First-principles data

compound	symmetry	case	method	result
Al1 Ba1 N5 O3 Si4	Cmc21, no. 36	-	HSE06	high-frequency dielectric constant 3.37; index of refraction (n) 1.84; optical birefringence 0.085; optical reflectivity at photon energies below Eg 0.087; electronic polarizability volume 19.0 Å³ per formula unit
Ba2 S2 Sn1 Te2	P21/m, no. 11	calculated at 600 K	r²SCAN+rVV10	κL 0.42 W/(m K); isotopically pure lattice thermal conductivity 0.42 W/(m K); κph with boundary scattering for 100 nm grains 0.38 W/(m K); thermal diffusivity due to phonons 0.34 mm²/s; CV 1.23 MJ/(m³ K); mode-heat-capacity-weighted average anharmonic linewidth as a percentage of frequency 7.9